{"formula": "NaSi2N3", "sg": "#44", "xc": "HSE06 hybrid DFT", "net spin moment [μB per atom]": 0.00}
{"formula": "FeTc3Nb2", "sg": "#123", "xc": "r2SCAN meta-GGA", "enthalpy of formation [eV/atom]": -0.18}
{"formula": "PtGeTe", "sg": "Pca21", "xc": "r2SCAN meta-GGA", "enthalpy of formation [eV/atom]": -0.49}
{"formula": "Ir2AuS4", "sg": "#10", "xc": "r2SCAN meta-GGA", "crystal density [g cm⁻³]": 7.79, "E_hull (compound itself excluded from the hull) [meV per atom]": 122, "energy of cohesion [eV/atom]": 4.56, "DOS(E_F) [per eV per atom]": 0.60}